| crystal | space group | case | method | remark | result |
|---|---|---|---|---|---|
| HfTiN2Cl2 | Pmm2 | - | rev-vdW-DF2 | doubtful | direction-averaged hole mass m_h (harmonic mean) 0.429 m0 |
| Na3BSe3 | C2/c, No. 15 | - | LDA+SOC | - | direction-averaged hole mass m_h (harmonic mean) 1.421 m0 |
| SnGeSi2O8 | P1, No. 1 | - | GGA-PBE | doubtful | direction-averaged hole mass m_h (harmonic mean) 3.606 m0 |
| CdZn3S3Se | R3m, No. 160 | - | r2SCAN+rVV10 | - | direction-averaged hole mass m_h (harmonic mean) 0.404 m0 |
| Sn3S4Se2 | Cm, No. 8 | - | DFT-LDA | - | direction-averaged hole mass m_h (harmonic mean) 1.065 m0 |
| SnGe3Si8 | P1 | - | GGA-PBE | - | direction-averaged hole mass m_h (harmonic mean) 0.169 m0 |
| MnZnCl4 | C2/m, No. 12 | 2D sheet, thickness of 2 layers | rVV10 | - | direction-averaged hole mass m_h (harmonic mean) 1.443 m0; maximum atom-resolved spin moment 4.352 μ_B |
| Al4ZrTiO10 | Amm2, No. 38 | - | AM05+U | - | direction-averaged hole mass m_h (harmonic mean) 1.112 m0 |